First-principles data

YAgO₂ (P6₃/mmc, no. 194)
functional: PBEsol
V/N: 16 A^3/atom